Simulation summary

r2SCAN+D3(BJ) predicts that HfTa2Pt2S10 (C2/m) has a min. optical phonon freq. at Γ (imag. as negative) of 46.15 cm-1.

LDA gives AlP (P42/mnm) a min. optical phonon freq. at Γ (imag. as negative) of 41.50 cm-1.

vdW-DF2 predicts that Nb3Hg (Pm-3n) has a min. optical phonon freq. at Γ (imag. as negative) of 63.23 cm-1.

PBEsol predicts that Ti2TaNi (P4/mmm) (remark: doubtful: it relaxed to a cell whose proportions differ from the given one's by over 8%) has a min. optical phonon freq. at Γ (imag. as negative) of 120.0 cm-1.

rVV10 predicts that TiTe2 (P63mc) (+3% biaxial strain in the (0001) plane) has a min. optical phonon freq. at Γ (imag. as negative) of 18.83 cm-1.

SevenNet-0 (machine-learned potential) predicts that TiV3C2 (P3m1) has a min. optical phonon freq. at Γ (imag. as negative) of 81.84 cm-1.

PBEsol predicts that PdPtGeSi (Pmc21) has a min. optical phonon freq. at Γ (imag. as negative) of 69.60 cm-1, a λ of 0.330 and an electronic mean free path at T = 300 K of 9.273 nm.

PET-OMAD-S (machine-learned potential) predicts that Cu2ZnSnS4 (I-4) has a min. optical phonon freq. at Γ (imag. as negative) of 72.96 cm-1.